| Formula | Space group | System | Functional | Remark | Result |
|---|---|---|---|---|---|
| trigonal Rb4TiPtBr12 | P-3m1 | ε_biax = +1.6% in the (0001) plane, all other strains zero | DFT (PBEsol) | - | ⟨dNN⟩ 2.725 Å; shortest bond length from Br to its first coordination sphere 2.475 Å; longest Br–X distance (X = first-shell neighbor) 2.506 Å |
| monoclinic Zr4RuPt3Si4 | Pm | +3% axial strain along [010] at fixed cross-section | DFT (PBE) | - | ⟨dNN⟩ 2.601 Å; shortest bond length from Ru to its first coordination sphere 2.455 Å; longest Ru–X distance (X = first-shell neighbor) 2.502 Å |
| orthorhombic iron digermanide | Fmmm | shear strain of +1.5% between the [100] and [001] directions | DFT (PBEsol) | - | ⟨dNN⟩ 2.485 Å; shortest bond length from Ge to its first coordination sphere 2.503 Å; longest Ge–X distance (X = first-shell neighbor) 3.118 Å |
| hexagonal VMoN2 | P-6m2 | ε_biax = -1.5% in the (0001) plane, all other strains zero | DFT (PBEsol) | - | ⟨dNN⟩ 2.070 Å; shortest bond length from N to its first coordination sphere 2.029 Å; longest N–X distance (X = first-shell neighbor) 2.146 Å |
| cubic hafnium oxysulfide | P2_13 | ε_biax = +1.5% in the (001) plane, all other strains zero | DFT (PBEsol) | - | ⟨dNN⟩ 2.234 Å; shortest bond length from Hf to its first coordination sphere 2.072 Å; longest Hf–X distance (X = first-shell neighbor) 2.080 Å |
| tetragonal YAgTi2O6 | I-42m | cell parameters taken from ScAgTi2O6 | r2SCAN meta-GGA | - | ⟨dNN⟩ 2.025 Å; ⟨dNN⟩ (Y site, 4-fold coordination) 2.281 Å |
| NaAgBr2 | P3m1 | on the lattice of NaAgCl2 | r2SCAN meta-GGA | - | ⟨dNN⟩ 2.784 Å; ⟨dNN⟩ (Br site, 6-fold coordination) 2.785 Å |
| SnO | - | sheet, +2% biaxial strain in its plane | DFT (PBE) | - | ⟨dNN⟩ 2.275 Å; z_max − z_min of the atomic positions 2.305 Å; shortest bond length from O to its first coordination sphere 2.275 Å; longest O–X distance (X = first-shell neighbor) 2.275 Å |
| tetragonal TiWCr2C2 | P4mm | +1.5% axial strain along [110] at fixed cross-section | DFT (PBEsol) | - | ⟨dNN⟩ 1.980 Å; shortest bond length from W to its first coordination sphere 2.096 Å; longest W–X distance (X = first-shell neighbor) 2.168 Å |
| CsCl-type AgMg | - | cell parameters taken from AgCd | DFT (PBE) | - | ⟨dNN⟩ 2.928 Å; ⟨dNN⟩ (Mg site, 8-fold coordination) 2.928 Å |
| monoclinic TiTaRu2 | P2/m | cell parameters taken from TiTaAl2 | DFT (PBE) | - | ⟨dNN⟩ 2.840 Å; ⟨dNN⟩ (Ru site, 12-fold coordination) 2.888 Å |
| trigonal InGa2As2P | P3m1 | cell parameters taken from InAl2As2P | DFT (PBEsol) | - | ⟨dNN⟩ 2.455 Å; ⟨dNN⟩ (Ga site, 4-fold coordination) 2.451 Å |
| NbOBrI | - | sheet, -1.5% biaxial strain in its plane | DFT (PBE) | doubtful | ⟨dNN⟩ 2.296 Å; shortest bond length from O to its first coordination sphere 1.849 Å; longest O–X distance (X = first-shell neighbor) 2.026 Å |
| orthorhombic KScTi2O6 | Amm2 | cell parameters taken from KScSn2O6 | DFT (PBEsol) | - | ⟨dNN⟩ 1.958 Å; ⟨dNN⟩ (Ti site, 6-fold coordination) 2.065 Å |
| monoclinic Ni3Al4 | C2/m | -2.4% axial strain along [100] at fixed cross-section | DFT (PBEsol) | - | ⟨dNN⟩ 2.373 Å; shortest bond length from Ni to its first coordination sphere 2.337 Å; longest Ni–X distance (X = first-shell neighbor) 2.486 Å |
| ScInN2 | P4/mmm | +3% uniaxial strain along [001], other dimensions held | DFT (PBEsol) | - | ⟨dNN⟩ 2.272 Å; shortest bond length from Sc to its first coordination sphere 2.272 Å; longest Sc–X distance (X = first-shell neighbor) 2.369 Å |